First-principles data

r2SCAN on r2SCAN+rVV10 geometries gives one N2 molecule in porous carbon-doped oxide (SiCOH) with a methyl-to-silicon ratio of 2:3 (Si27C18O45H54 supercell) (at one cell's bottleneck, centred 2.7 Å from the nearest atom of the undisturbed glass, closest contact N to H 2.87 Å) (remark: not checked against measurements; the glass is a bond-switching model; the top is approximate, as no saddle converged) a percolation barrier for permeation through the glass, measured from the free gas of -0.02 eV and a bottleneck energy of the easiest diffusion path through the glass, relative to the most stable site of 0.02 eV. r2SCAN on r2SCAN+rVV10 geometries predicts that one HF molecule in densified a-SiO2 (at one cell's bottleneck, in a ring of 10 Si and 10 O atoms, centred 1.9 Å from the nearest atom of the undisturbed glass, closest contact H to O 1.55 Å) (remark: not checked against measurements; the glass is a bond-switching model; a lower path may be missing) has a percolation barrier for permeation through the glass, measured from the free gas of 0.70 eV and a bottleneck energy of the easiest diffusion path through the glass, relative to the most stable site of 0.99 eV.